Computed values

atomic F adsorbed on fluorinated monoclinic ZrO2(001), with 7.5 bridging F per nm², adsorbate surface density 0.93 × 10¹⁸ m⁻² by r2SCAN+rVV10 → shortest interfacial F-Zr bond, adsorbate F to substrate Zr 1.92 Å